Calculated properties

Pb3SnSe4 (R-3m, No. 166), -3% equibiaxial strain in (0001) by PBEsol → lowest zone-centre optic mode frequency (negative when imaginary) 41.50 cm⁻¹